[PBE+D3(BJ)] Cd3 Hg3 S3 Se2 Te1 [P31m] (remark: doubtful: it includes the strain energy of another functional's geometry): excess enthalpy over a mechanical mixture of P3m1 CdHgSTe and P3m1 CdHgSSe = -1.145 meV atom⁻¹